First-principles data

monoclinic Al1 Cu3 La2 O6 (C2/m, #12) by DFT (PBEsol) (remark: doubtful) => CBM effective mass 0.93 m_e
B1 RbF by rSCAN => CBM effective mass 0.48 m_e
rock-salt CaS, -1.5% biaxial strain in the (001) plane by DFT (PBE) (remark: doubtful) => CBM effective mass 0.41 m_e
trigonal Mg2 N2 Pb1 (P-3m1, #164), on the lattice of CaMg2N2 by DFT (r2SCAN) (remark: doubtful: the gap is so narrow that the bands may be inverted) => CBM effective mass 0.40 m_e